DFT results

Within DFT-r2SCAN, Ca5InSi2 (I4/mcm) is found to have a principal EFG component V_zz at the In site of -8.75 ×10²¹ V/m², an asymmetry parameter of the electric field gradient at In of 0.00, a magnitude of the In quadrupole coupling constant of 163 MHz and a maximum indium nuclear quadrupole resonance (NQR) frequency of 27.2 MHz.

Within DFT-r2SCAN, Mg2AuZn3 (Fmmm) is found to have a principal EFG component V_zz at the Au site of 21.8 ×10²¹ V/m², an asymmetry parameter of the electric field gradient at Au of 0.12, a magnitude of the Au quadrupole coupling constant of 289 MHz and a maximum gold nuclear quadrupole resonance (NQR) frequency of 145 MHz.